DFT results

* Rb3La3USe8 (R-3m): r2SCAN+rVV10 electron density-of-states effective mass 8.7 mₑ, effective density of states for electrons at T = 300 K 6.5e+20 cm⁻³, energy separation to the next conduction band of the same spin 0.06 eV, hole eff. mass 18 mₑ, valence band DOS mass 8.6 mₑ, 300 K effective density of valence-band states NV 6.3e+20 cm⁻³
* C9H12BIO5 (P-1): r2SCAN+rVV10 electron density-of-states effective mass 13 mₑ, effective density of states for electrons at T = 300 K 1.2e+21 cm⁻³, CB1–CB2 separation 0.01 eV, hole eff. mass 3.6 mₑ, valence band DOS mass 5.1 mₑ, 300 K effective density of valence-band states NV 2.9e+20 cm⁻³
* CuF6InTl (Imma): DFT-r2SCAN electron density-of-states effective mass 2.8 mₑ, effective density of states for electrons at T = 300 K 1.1e+20 cm⁻³, energy separation to the next conduction band of the same spin 0.03 eV, hole eff. mass 3.9 mₑ, valence band DOS mass 5.8 mₑ, 300 K effective density of valence-band states NV 3.5e+20 cm⁻³
* CaRhTeO6 (P-31c): DFT-r2SCAN electron density-of-states effective mass 3.0 mₑ, effective density of states for electrons at T = 300 K 1.3e+20 cm⁻³, energy separation to the next conduction band of the same spin 0.00 eV, energy of the opposite-spin conduction band minimum above the CBM 2.26 eV, hole eff. mass 3.9 mₑ, valence band DOS mass 4.5 mₑ
* RbPO3 (P21/c): DFT-r2SCAN electron density-of-states effective mass 0.49 mₑ, effective density of states for electrons at T = 300 K 8.5e+18 cm⁻³, CB1–CB2 separation 1.01 eV, hole eff. mass 13 mₑ, valence band DOS mass 12 mₑ, 300 K effective density of valence-band states NV 1.1e+21 cm⁻³
* Br4Na10O3 (I4/mmm): DFT-r2SCAN electron density-of-states effective mass 0.34 mₑ, effective density of states for electrons at T = 300 K 4.9e+18 cm⁻³, CB1–CB2 separation 0.66 eV, hole eff. mass 7.1 mₑ, valence band DOS mass 8.2 mₑ, 300 K effective density of valence-band states NV 5.9e+20 cm⁻³
* CsRb2I3 (P-3m1): r2SCAN+rVV10 electron density-of-states effective mass 0.34 mₑ, effective density of states for electrons at T = 300 K 5.1e+18 cm⁻³, CB1–CB2 separation 1.09 eV, hole eff. mass 2.7 mₑ, valence band DOS mass 4.7 mₑ, 300 K effective density of valence-band states NV 2.5e+20 cm⁻³
* Al2O6W (P-31m): DFT-r2SCAN electron density-of-states effective mass 7.1 mₑ, effective density of states for electrons at T = 300 K 4.7e+20 cm⁻³, CB1–CB2 separation 0.00 eV, hole eff. mass 0.93 mₑ, valence band DOS mass 1.3 mₑ, 300 K effective density of valence-band states NV 3.9e+19 cm⁻³
* BrLaO4Tc (C2/m): DFT-r2SCAN electron density-of-states effective mass 3.7 mₑ, effective density of states for electrons at T = 300 K 1.8e+20 cm⁻³, energy separation to the next conduction band of the same spin 0.20 eV, valence band DOS mass 17 mₑ, 300 K effective density of valence-band states NV 1.8e+21 cm⁻³, energy separation to the next valence band of the same spin 0.00 eV
* Ba2SiS4 (Ama2): r2SCAN+rVV10 electron density-of-states effective mass 1.5 mₑ, effective density of states for electrons at T = 300 K 4.6e+19 cm⁻³, CB1–CB2 separation 0.00 eV, hole eff. mass 1.8 mₑ, valence band DOS mass 2.5 mₑ, 300 K effective density of valence-band states NV 9.9e+19 cm⁻³
* Ba3Sb2 (P-3m1): r2SCAN+rVV10 electron density-of-states effective mass 0.61 mₑ, effective density of states for electrons at T = 300 K 1.2e+19 cm⁻³, CB1–CB2 separation 1.26 eV, hole eff. mass 0.37 mₑ, valence band DOS mass 0.45 mₑ, 300 K effective density of valence-band states NV 7.6e+18 cm⁻³
* ordered Rb1.5Na0.5CuP (Pm): r2SCAN+rVV10 electron density-of-states effective mass 0.53 mₑ, effective density of states for electrons at T = 300 K 9.7e+18 cm⁻³, CB1–CB2 separation 0.35 eV, hole eff. mass 3.5 mₑ, valence band DOS mass 6.7 mₑ, 300 K effective density of valence-band states NV 4.3e+20 cm⁻³
* C18H15NO4 (P-1): r2SCAN+rVV10 electron density-of-states effective mass 2.7 mₑ, effective density of states for electrons at T = 300 K 1.1e+20 cm⁻³, CB1–CB2 separation 0.09 eV, hole eff. mass 8.5 mₑ, valence band DOS mass 6.3 mₑ, 300 K effective density of valence-band states NV 4e+20 cm⁻³
* F8Pb3Sr (I4/mmm): DFT-r2SCAN electron density-of-states effective mass 4.1 mₑ, effective density of states for electrons at T = 300 K 2.1e+20 cm⁻³, CB1–CB2 separation 0.38 eV, hole eff. mass 5.2 mₑ, valence band DOS mass 10 mₑ, 300 K effective density of valence-band states NV 8.3e+20 cm⁻³
* DyO6Rb3Tb2 (C2/m): DFT-r2SCAN electron density-of-states effective mass 1.3 mₑ, effective density of states for electrons at T = 300 K 3.8e+19 cm⁻³, CB1–CB2 separation 0.90 eV, hole eff. mass 2.1 mₑ, valence band DOS mass 6.7 mₑ, 300 K effective density of valence-band states NV 4.4e+20 cm⁻³
* Ag5Pd2F12 (P-1): DFT-r2SCAN electron density-of-states effective mass 12 mₑ, effective density of states for electrons at T = 300 K 1.1e+21 cm⁻³, energy separation to the next conduction band of the same spin 0.00 eV, hole eff. mass 9.1 mₑ, valence band DOS mass 7.8 mₑ, 300 K effective density of valence-band states NV 5.5e+20 cm⁻³
* UHBr6 (P-1): r2SCAN+rVV10 electron density-of-states effective mass 16 mₑ, effective density of states for electrons at T = 300 K 1.6e+21 cm⁻³, energy separation to the next conduction band of the same spin 0.07 eV, valence band DOS mass 27 mₑ, 300 K effective density of valence-band states NV 3.5e+21 cm⁻³, energy separation to the next valence band of the same spin 0.29 eV
* O7S2Sr (P-1): DFT-r2SCAN electron density-of-states effective mass 0.64 mₑ, effective density of states for electrons at T = 300 K 1.3e+19 cm⁻³, CB1–CB2 separation 1.01 eV, hole eff. mass 27 mₑ, valence band DOS mass 19 mₑ, 300 K effective density of valence-band states NV 2.1e+21 cm⁻³
* Ba2BiFeS5 (Pnma): r2SCAN+rVV10 electron density-of-states effective mass 3.1 mₑ, effective density of states for electrons at T = 300 K 1.4e+20 cm⁻³, energy separation to the next conduction band of the same spin 0.00 eV, hole eff. mass 15 mₑ, valence band DOS mass 8.9 mₑ, 300 K effective density of valence-band states NV 6.6e+20 cm⁻³
* NbO(AsO4) (P4/n): DFT-r2SCAN electron density-of-states effective mass 1.2 mₑ, effective density of states for electrons at T = 300 K 3.2e+19 cm⁻³, CB1–CB2 separation 0.48 eV, hole eff. mass 3.0 mₑ, valence band DOS mass 8.6 mₑ, 300 K effective density of valence-band states NV 6.4e+20 cm⁻³
* ordered FrI0.5Br0.5 (R-3m): r2SCAN+rVV10 electron density-of-states effective mass 0.33 mₑ, effective density of states for electrons at T = 300 K 4.7e+18 cm⁻³, CB1–CB2 separation 2.04 eV, hole eff. mass 6.4 mₑ, valence band DOS mass 12 mₑ, 300 K effective density of valence-band states NV 9.8e+20 cm⁻³
* Ca3HfP6Th2 (C2/m): DFT-r2SCAN electron density-of-states effective mass 0.61 mₑ, effective density of states for electrons at T = 300 K 1.2e+19 cm⁻³, CB1–CB2 separation 0.61 eV, hole eff. mass 0.47 mₑ, valence band DOS mass 0.72 mₑ, 300 K effective density of valence-band states NV 1.5e+19 cm⁻³
* RbInO (C2/m): r2SCAN+rVV10 electron density-of-states effective mass 0.70 mₑ, effective density of states for electrons at T = 300 K 1.5e+19 cm⁻³, CB1–CB2 separation 1.35 eV, hole eff. mass 0.93 mₑ, valence band DOS mass 1.8 mₑ, 300 K effective density of valence-band states NV 6.2e+19 cm⁻³
* BiPSr2Zn (P2_1/m): r2SCAN+rVV10 electron density-of-states effective mass 1.8 mₑ, effective density of states for electrons at T = 300 K 6.1e+19 cm⁻³, CB1–CB2 separation 0.00 eV, hole eff. mass 0.15 mₑ, valence band DOS mass 0.29 mₑ, 300 K effective density of valence-band states NV 4e+18 cm⁻³